Crystal & Symmetry & Method & Remark & me* [m_0] \\
\hline
monoclinic AgAu2TeSe3Cl & Cm, monoclinic & r2SCAN & doubtful & 0.87 \\